Computed values

The ligand transfer F* + AlCl(CH3)2 → Cl* + AlF(CH3)2, which hands Cl to a top Hf atom (originally bonded to 6 F) on HfF₄ in the amorphous phase (1.39 nm² surface cell) was studied in transition-state theory on ωB97M-V//r²SCAN+rVV10 (remark: r2SCAN+rVV10 missed its lab check on barriers; a barrierless path may exist; a ligand has nearly transferred in the adsorbed state; a lower path may exist; much of the barrier may be the way back from a partly reacted state; one site of one small amorphous model; the products lie above the transition state), where its log10 of the rate coefficient in s⁻¹ for crossing the activation barrier from the adsorbed state, 150 °C equals 2.1, its log10 of the rate coefficient in s⁻¹ for crossing the activation barrier from the adsorbed state, 250 °C equals 4.3 and its log10 of the rate coefficient in s⁻¹ for crossing the activation barrier from the adsorbed state, 350 °C equals 5.8.
TaCl₄(NH₂)⁺ → TaCl₃(NH₂)⁺ + Cl (gas phase) was studied in ωB97M-V//ωB97X-D3(BJ) (remark: not checked against measurements), where its dissociation energy at 0 K equals 1.11 eV.
An O atom (neighbours Ga at 1.86 Å (which has 4 O), In at 2.06 Å (5 O), In at 2.20 Å (5 O)) in amorphous InGaZnO4 (cooled at 3 K/ps) (defect-free, quenched sample 2, rearranged to a lower form, 1 eV broadening, energy scale calibrated to ZnO's measured peak) was studied in r²SCAN with half a core hole (remark: not checked against measurements; a learned potential made the glass), where its O K-edge XAS peak cross-section (1st of 3 peaks) equals 0.74 Mb, its O K-edge absorption cross section at the 2nd of 3 peaks equals 1.20 Mb and its oxygen K-edge X-ray absorption cross section at peak 3 of 3 equals 0.47 Mb.
S at the Σ3 (112)[1-10] symmetric tilt grain boundary in fcc Cu (substituting for Cu, 3.19 solute atoms per nm²) was studied in PBEsol + Landauer transport (remark: the same calculation in r2SCAN missed its lab check on pure metals' clean boundaries; the solute changed the boundary's structure; may not be converged), where its impurity-induced excess boundary resistance (resistance × area) equals 0.387 fΩ m², its resistance-area product equals 0.491 fΩ m², its mean electron reflectivity equals 35.6 % and its ballistic Landauer conductance per unit area equals 0.7264 ×10¹⁵ S/m².
a single gas-phase pair of neutral B and Ta atoms (lowest state found, referenced to the free atoms) was studied in scalar-relativistic CCSD(T) (remark: not checked against measurements; lacks spin-orbit coupling, which matters here), where its interatomic potential at 0.7 Å equals 186.8 eV, its interatomic potential at 0.8 Å equals 110.4 eV, its interatomic potential at 0.9 Å equals 65.71 eV, its interatomic potential at 1 Å equals 39.51 eV, its interatomic potential at 1.1 Å equals 23.88 eV and its interatomic potential at 1.2 Å equals 14.06 eV.
free-standing wz-AlN(101̄0) (bulk space group P6_3mc, thickness of 6 cation layers) (2×1 supercell, 2 HF adsorbed on each surface per 31 Å² cell) was studied in LDA on r²SCAN+rVV10 geometries (remark: not checked against measurements; sensitive to the arrangement of H), where its magnitude of the vacuum potential step across the slab equals 0.01 eV.
F on O's site next to N on O's site in alpha-Al2O3 (R-3c) (charge 0, atom: Al with 4 O at 1.80 to 2.00 Å, 1 N at 1.88 Å and 1 F at 2.26 Å, 1.9 Å from the defect) was studied in r²SCAN, where its Al Bader charge q (ground state) equals 2.49 e and its Al Bader charge variation ΔQ with respect to the perfect lattice equals -0.02 e.
Within PBE0-D3(BJ)/SMD//B3LYP-D4, the aqueous cleavage of the Si-Si bond of Si(SiH3)(OH)2-SiH3 (a cluster model of silicon) by HCl (3 further explicit waters, etchant at 1 mol/L, its parts already together, direct path with no adduct) (remark: this method missed its lab check; the change with temperature is unreliable) is found to have a decadic logarithm of the Eyring–Polanyi rate per bond in s⁻¹ at 80 °C with the pre-formed etchant complex at 1 mol dm⁻³ of -4.5.
the reaction AlH3* → AlH2* + H* on Rh(111) was studied in harmonic transition-state theory on r²SCAN+rVV10//rev-vdW-DF2 (remark: the same calculation in rev-vdW-DF2 missed its lab check on barriers; a bond is so stretched that an adsorbate may be little more than its pieces; the slab's lower magnetic state isn't used), where its log₁₀(k_−1/s⁻¹), reverse step, per site with θ = 1 for each reacting adsorbate, T = 300 °C equals 12.7.
Within CCSD(T)//ωB97X-D3(BJ), the ligand redistribution WOCl₄(g) + AlH₃(g) → WH(O)Cl₃(g) + AlH₂Cl(g) (remark: not checked against measurements) is found to have a 298 K reaction enthalpy of -88.6 kJ mol⁻¹.
Within scalar-relativistic LDA, an isolated pair of neutral Cu and I atoms (lowest electronic state found, relative to the separate atoms) (remark: not checked against measurements) is found to have an interatomic potential at 0.7 Å of 712.0 eV, an interatomic potential at 0.8 Å of 430.7 eV, an interatomic potential at 0.9 Å of 258.9 eV, an interatomic potential at 1 Å of 155.9 eV, an interatomic potential at 1.1 Å of 94.95 eV and an interatomic potential at 1.2 Å of 58.32 eV.
An O atom (bonded to 1 H at 0.98 Å, 1 Si at 1.67 Å and 1 Al at 1.95 Å; bonded to the added H; 1.0 Å into the amorphous Al2O3 from the interface) at an O vacancy with added H (charge +3; 1.9 Å into the amorphous Al2O3 from the interface) in a stack of non-crystalline Al₂O₃ layer over a non-crystalline SiO₂ underlayer was studied in r²SCAN ΔSCF on HSE06 geometries (remark: atoms' shifts narrowly missed their lab check; one small model of the interface; includes a wider rearrangement of the stack; atoms move off their sites; the passivant doesn't stay bonded at the defect), where its O 1s core-electron binding energy shift (ΔCEBE), zeroed at the interior average of the amorphous Al₂O₃ film without the defect equals 3.48 eV.
gaseous Ru(OMe)3⁻ (triplet, anion of: trimethoxoruthenium) was studied in ωB97X-D3(BJ) (remark: a ground state's spin is unsure), where its distance from the Ru centre to the nearest ligand O atom equals 1.937 Å, its maximum Ru–O distance (central atom to ligand) equals 1.963 Å, its smallest O–Ru–O bond angle equals 99 degrees and its largest O–Ru–O bond angle equals 161 degrees.
Within RPBE ΔSCF on r²SCAN+rVV10 geometries, a C atom (in C10H10ClHf; bonded to H, 2 C and Hf; one of 8 alike) of reacted HfCp2Cl2 (split into C10H10ClHf (on Ru) and Cl (on Ru)) on adsorbate-free Ru(0001) (coverage = 0.99/nm2) (remark: not checked against measurements; other products may be lower; a charge-transfer final state, so the main line may lie higher) is found to have a core-level C 1s binding-energy shift (relative to C bonded to H, 2 C and Hf in gaseous HfCp2Cl2, after adding the adsorbate-free surface's work function) of -0.94 eV.
F on N's site next to a vacancy of Ga in wurtzite GaN (P63mc) (net spin 1 μB at charge 0 and 0 μB at charge -1) was studied in r²SCAN (remark: such barriers missed their lab check, and real ones can be far lower), where its classical activation energy for electron capture at charge 0, from the CC diagram equals 0.25 eV, its Marcus electron-capture barrier, q = 0 equals 0.47 eV and its Marcus hole-capture barrier, q = -1 equals 0.25 eV.
A nitrogen monovacancy (VN) in beta-Si₃N₄ (P6₃/m) (charge 0, spin 1/2, on the N site with 3 Si at a mean 1.73 Å, about Cs symmetry, nucleus: N with 3 Si at 1.72 to 1.75 Å, 4.59 Å from the atom with the most spin) was studied in HSE06, where its p-orbital spin population in the atom's PAW sphere equals 0.035 electrons.
Within r²SCAN, an O atom (bonded to 4 In; 2.79 Å from the defect) at an O vacancy holding one H (charge +1; as H on metal; the missing O was bonded to 3 In and 1 Zn; nearest metals In at 2.0 Å, Zn at 2.5 Å, In at 2.6 Å, In at 2.8 Å and In at 3.0 Å) in a-InZnO (In:Zn = 5:1) (remark: such values missed their lab check; a learned potential made the glass) is found to have a C_Q (e²qQ/h) of ¹⁷O of -0.87 MHz and an electric field gradient asymmetry parameter of 0.59.
A Hf atom (bonded to 4 N, and to 2 O of the surface) of intact adsorbed Hf(NMe2)4 on clean monoclinic HfO₂(1̄11) slab (coverage = 0.76/nm2) was studied in r²SCAN ΔSCF on r²SCAN+rVV10 geometries (remark: not checked against measurements; less sure for a transition metal in a compound), where its change in hafnium 4f7/2 binding energy from Hf bound to 4 N in tetrakis(dimethylamino)hafnium gas equals 0.39 eV, its initial-state part of the Hf 4f7/2 shift (relative to Hf bonded to 4 N in gaseous Hf(NMe2)4) equals 1.30 eV and its final-state (screening) part of the Hf 4f7/2 shift (relative to Hf bonded to 4 N in gaseous Hf(NMe2)4) equals -0.91 eV.
Within HSE06, an indium dopant on a tin site (InSn) in rutile SnO₂ (most stable geometry for each charge state) (remark: not checked against measurements) is found to have a relaxation volume for q = -1, EF at the VBM of 4.9 Å3, a relaxation volume ΔV_rel of the -1 charge state, Fermi energy at the conduction band edge of -3.9 Å3, a linear strain dependence of the formation energy under in-plane biaxial tension on (001), defect charge -1, Fermi level pinned at the valence band edge of -73 meV/% and a ∂E_form/∂ε for [100] uniaxial loading with free lateral relaxation, tensile strain positive, charge -1, Fermi energy at the VBM of -15 meV/%.
Within r²SCAN, self-trapped holes (a peroxide at charge +2) in amorphous Ga-Zn oxide (Ga:Zn = 5:1) (on atoms within a few Å of an O site at the top of the valence band, originally bonded to Zn at 1.89 Å, Ga at 1.90 Å, Zn at 1.95 Å, Fermi level at the conduction band minimum, against the perfect film) (remark: a learned potential made the glass; not checked against measurements, and a related check on crystals missed; one site in one model; the holes would rather be in the valence band) is found to have an E_f (q = +2) of 4.52 eV.
A hydrogen interstitial defect (Hᵢ) in MgAl₂O₄ spinel (Fd3̄m) (optimal growth conditions for doping, H at -0.71 eV on a chemical-potential scale where the pure element is 0) was studied in r²SCAN with HSE06 band edges (remark: a lower state may be missing; not checked against measurements), where its formation energy in the +1 charge state with the Fermi level at the valence band maximum equals -1.41 eV, its formation energy in the 0 charge state with the Fermi level at the valence band maximum equals 3.96 eV, its formation energy in the -1 charge state with the Fermi level at the valence band maximum equals 8.74 eV and its defect formation energy at mid-gap equals 2.18 eV.
the splitting of adsorbed SiH₂OH into adsorbed SiHOH and one hydrogen adatom on the silicon-terminated (101̄1) plane of hexagonal MoSi₂ was studied in harmonic transition-state theory on RPBE//rev-vdW-DF2 (remark: the surface itself rearranges; no saddle was found on the path), where its log10 k_fwd (s⁻¹) at 200 °C equals 13.0, its log10 k_fwd (s⁻¹) at 300 °C equals 13.1 and its log10 k_fwd (s⁻¹) at 400 °C equals 13.1.
The etch step (*Ge)2SiCl2 → the surface without it + SiCl2(g) (SiCl2 leaving; once the site has reacted with 1 Cl2; Ge in place of two of the site's Si neighbours) on Si(100)-(2×1), with one Cl on each dimer atom (1.18 nm² cell) was studied in HSE06-D3(BJ)//r²SCAN+rVV10 (remark: r2SCAN+rVV10 missed its lab check on desorption; includes the strain of a crowded layer), where its net reaction energy after product desorption equals 1.46 eV and its product desorption energy equals 0.43 eV.
Within transition-state theory on r²SCAN+rVV10, the reaction Al-N + H2O → Al-OH + H-N of one molecule with one Al-N bond in glassy Al₃O₃N (for cleavage of one typical Al–N bond of length 1.82 Å, Al center bound to 2 O and 2 N, departing N bound to 4 Al, angles at N of 106°, 115° and 127° to the bond) (remark: not checked against measurements; a learned potential made the glass; other bonds change too; may be several orders of magnitude too high; the search is unsure in glasses with a metal; includes the molecule's move from another atom, where it may react more easily; the attacked bond doesn't fully break; no tunnelling or back reaction) is found to have a log10 rate coefficient (s⁻¹, molecule already at the bond, 25 °C) of -10.7.